r²SCAN+rVV10 run on C15H15MnN4O5 (space group P-1) finished: electron effective mass = 11.00 electron masses
r2SCAN meta-GGA run on CsBiCr2O8 (space group C2/m) finished: electron effective mass = 1.40 electron masses